Simulation summary

BeSiN2 (Pna2_1, No. 33) / r²SCAN / electron DOS mass 1.50 mₑ / DOS effective mass m_d* for holes 2.13 mₑ / smallest splitting between the lowest and next conduction bands near the conduction band minimum 0.09 eV / m*_e along the lightest axis 0.44 mₑ / electron effective mass in the heaviest direction 0.76 mₑ / splitting between the spin-up and spin-down conduction band minima 0.00 eV
CdBe6H12 (R-3, No. 148) / r2SCAN+rVV10 / electron DOS mass 2.68 mₑ / DOS effective mass m_d* for holes 2.48 mₑ / smallest splitting between the lowest and next conduction bands near the conduction band minimum 0.50 eV / m*_e along the lightest axis 0.40 mₑ / electron effective mass in the heaviest direction 0.77 mₑ / splitting between the spin-up and spin-down conduction band minima 0.00 eV